Calculated properties

1. the gas-phase dissociative electron attachment e⁻ + WSCl2 → WCl2⁻ + S: PBE0-D3(BJ)//ωB97X-D3(BJ) (remark: not checked against measurements; a ground state's spin is unsure) Eth (thermochemical, 0 K) 3.73 eV
2. gas-phase dissociative electron attachment e⁻ + Ta(NMe2)5 → Ta(NMe2)4⁻ + NMe2: B2GP-PLYP-D3(BJ)//ωB97X-D3(BJ) (remark: not checked against measurements) Eth (thermochemical, 0 K) 3.36 eV
3. the gas-phase dissociative ionization e⁻ + Ti(SH)3 → Ti(SH)2 + SH⁺ + 2 e⁻: ωB97M-V//ωB97X-D3(BJ) (remark: not checked against measurements) Eth (thermochemical, 0 K) 13.66 eV
4. gas-phase dissociative ionization e⁻ + SiH2(OSiMe3) → SiH2⁺ + OSiMe3 + 2 e⁻: PBE0-D3(BJ)//ωB97X-D3(BJ) (remark: not checked against measurements) Eth (thermochemical, 0 K) 13.47 eV
5. gas-phase dissociative attachment (e + SnCl3(NiPr2) → NiPr2⁻ + SnCl3): r2SCAN-D4//ωB97X-D3(BJ) (remark: not checked against measurements) Eth (thermochemical, 0 K) 1.54 eV
6. gas-phase ion-pair formation e⁻ + Ga(EtCp)Me → GaMe⁺ + EtCp⁻ + e⁻: B2GP-PLYP-D3(BJ)//ωB97X-D3(BJ) (remark: not checked against measurements) Eth (thermochemical, 0 K) 7.33 eV
7. the gas-phase dissociative electron attachment e⁻ + RuBr2(CO)2 → RuBr(CO)2 + Br⁻: B2GP-PLYP-D3(BJ)//ωB97X-D3(BJ) (remark: not checked against measurements) Eth (thermochemical, 0 K) -0.73 eV
8. gas-phase dissociative electron attachment e⁻ + Hf(NMe2)2(OMe) → Hf(NMe2)(OMe)⁻ + NMe2: PBE0-D3(BJ)//ωB97X-D3(BJ) (remark: not checked against measurements) Eth (thermochemical, 0 K) 3.57 eV
9. PH2⁺ formation from an isolated P2H4 molecule (e⁻ + P2H4 → PH2 + PH2⁺ + 2e⁻), parent molecule: diphosphane: ωB97M-V//ωB97X-D3(BJ) (remark: not checked against measurements) Eth (thermochemical, 0 K) 12.14 eV
10. reaction S(O)H2(g) + e⁻ → S(O)H⁺(g) + H⁻(g) + e⁻: r2SCAN-D4//ωB97X-D3(BJ) (remark: not checked against measurements) Eth (thermochemical, 0 K) 11.87 eV
11. gas-phase reaction e + SiF2(SH) → SH⁺ + SiF2 + 2e: CCSD(T)//ωB97X-D3(BJ) (remark: not checked against measurements) Eth (thermochemical, 0 K) 12.06 eV
12. gas-phase dissociative ionization e⁻ + SiH(NHtBu) → SiH + NHtBu⁺ (rearranged) + 2 e⁻: ωB97M-V//ωB97X-D3(BJ) (remark: not checked against measurements) Eth (thermochemical, 0 K) 9.29 eV
13. the gas-phase dissociative electron attachment e⁻ + BeF → Be + F⁻: ωB97M-V//ωB97X-D3(BJ) (remark: not checked against measurements) Eth (thermochemical, 0 K) 2.34 eV
14. reaction InFI2(g) + e⁻ → InFI⁺(g) + I⁻(g) + e⁻: B2GP-PLYP-D3(BJ)//ωB97X-D3(BJ) (remark: not checked against measurements) Eth (thermochemical, 0 K) 7.69 eV
15. gas-phase dissociative attachment (e + YBr2(NH2) → NH2⁻ + YBr2): CCSD(T)//ωB97X-D3(BJ) (remark: not checked against measurements) Eth (thermochemical, 0 K) 3.65 eV
16. reaction SiHClI2(g) + e⁻ → SiHClI⁺(g) + I⁻(g) + e⁻: CCSD(T)//ωB97X-D3(BJ) (remark: not checked against measurements) Eth (thermochemical, 0 K) 7.59 eV
17. the gas-phase dissociative ionization e⁻ + InH(NMe3) → InH⁺ + NMe3 + 2 e⁻: r2SCAN-D4//ωB97X-D3(BJ) (remark: not checked against measurements) Eth (thermochemical, 0 K) 8.45 eV
18. reaction AlOCl2(g) + e⁻ → AlCl2⁺(g) + O⁻(g) + e⁻: ωB97M-V//ωB97X-D3(BJ) (remark: not checked against measurements) Eth (thermochemical, 0 K) 10.91 eV
19. the gas-phase dissociative electron attachment e⁻ + AlMe2(OH) → AlMe(OH) + CH3⁻: B2GP-PLYP-D3(BJ)//ωB97X-D3(BJ) (remark: not checked against measurements) Eth (thermochemical, 0 K) 3.49 eV
20. reaction IrOBr3(g) + e⁻ → IrBr3⁺(g) + O⁻(g) + e⁻: PBE0-D3(BJ)//ωB97X-D3(BJ) (remark: not checked against measurements; a ground state's spin is unsure) Eth (thermochemical, 0 K) 11.54 eV
21. Mo(CO)2⁻ + NH3 channel of dissociative attachment to Mo(CO)2(NH3) in the gas phase: PBE0-D3(BJ)//ωB97X-D3(BJ) (remark: not checked against measurements; a ground state's spin is unsure) Eth (thermochemical, 0 K) -0.04 eV
22. dissociation of an isolated PFBr molecule into PF and Br⁻ upon capture of a free electron: CCSD(T)//ωB97X-D3(BJ) (remark: not checked against measurements) Eth (thermochemical, 0 K) -0.51 eV
23. gas-phase DI channel e⁻ + GaHBr2 → 2e⁻ + GaHBr⁺ + Br: PBE0-D3(BJ)//ωB97X-D3(BJ) (remark: not checked against measurements) Eth (thermochemical, 0 K) 11.12 eV
24. gas-phase dissociative electron attachment e⁻ + ZrCpMe2 → ZrCpMe⁻ + CH3: CCSD(T)//ωB97X-D3(BJ) (remark: not checked against measurements; a ground state's spin is unsure) Eth (thermochemical, 0 K) 2.48 eV
25. reaction SnF2Cl(g) + e⁻ → SnFCl⁺(g) + F⁻(g) + e⁻: ωB97M-V//ωB97X-D3(BJ) (remark: not checked against measurements) Eth (thermochemical, 0 K) 9.83 eV
26. gas-phase dissociative ionization e⁻ + GeMe3F → GeMe3 + F⁺ + 2 e⁻: ωB97M-V//ωB97X-D3(BJ) (remark: not checked against measurements) Eth (thermochemical, 0 K) 23.19 eV
27. gas-phase DEA channel GeH3(CH=CH2) + e⁻ → GeH3⁻ + C2H3: B2GP-PLYP-D3(BJ)//ωB97X-D3(BJ) (remark: not checked against measurements) Eth (thermochemical, 0 K) 2.14 eV
28. the gas-phase dissociative ionization e⁻ + GeMe(OH)3 → GeMe(OH)2 + OH⁺ + 2 e⁻: r2SCAN-D4//ωB97X-D3(BJ) (remark: not checked against measurements) Eth (thermochemical, 0 K) 17.35 eV
29. the gas-phase dissociative ionization e⁻ + TaCl4(NMe2) → TaCl4 + NMe2⁺ + 2 e⁻: PBE0-D3(BJ)//ωB97X-D3(BJ) (remark: not checked against measurements; a ground state's spin is unsure; the ion is taken intact, though it has a lower isomer) Eth (thermochemical, 0 K) 11.85 eV
30. gas-phase dissociative electron attachment e⁻ + ZnEt(iPr) → Zn(iPr)⁻ + C2H5: r2SCAN-D4//ωB97X-D3(BJ) (remark: not checked against measurements) Eth (thermochemical, 0 K) 1.77 eV
31. the gas-phase dissociative ionization e⁻ + Rh(Me-amd)(C2H4)2 → Rh(C2H4)2 + Me-amd⁺ (rearranged) + 2 e⁻, Me-amd: N,N'-dimethylacetamidinato: B2GP-PLYP-D3(BJ)//ωB97X-D3(BJ) (remark: not checked against measurements) Eth (thermochemical, 0 K) 11.68 eV
32. the gas-phase dissociative ionization e⁻ + RuOF4 → RuF4 + O⁺ + 2 e⁻: PBE0-D3(BJ)//ωB97X-D3(BJ) (remark: not checked against measurements) Eth (thermochemical, 0 K) 17.01 eV